* the (31-44) twin boundary in hcp Re: r2SCAN (remark: not checked against measurements) bulk cleavage energy on the grain boundary planes 7.45 J m⁻²
* gas-phase reaction GeCpCl3 → GeCl3 + Cp: CCSD(T)//PBE0-D3(BJ) (remark: not checked against measurements) reaction enthalpy for bond cleavage at 298 K 268.4 kJ/mol
* titanium trialuminide (space group I4/mmm), Ni dopant on an Al site, most favorable crystallographically distinct site: r2SCAN q_Bader(Ni) -1.49 e, Ni site moment, m(Ni) 0.0 μ_B, V_rel -5.0 Å3, shortest Ni-Al interatomic distance 2.60 Å, shortest Ni-Ti interatomic distance 2.87 Å
* acetic acid adsorbed on bare monoclinic HfO2(001), 0.95 intact molecules per nm²: HSE06-D3//r2SCAN+rVV10 (remark: the surface is metastable, as it has a lower form; at best metastable, as a reacted form is lower in r2SCAN+rVV10; a bond of the surface opens) adsorption energy, defined as E(adsorbate/surface) − E(surface) − E(free adsorbate) -2.91 eV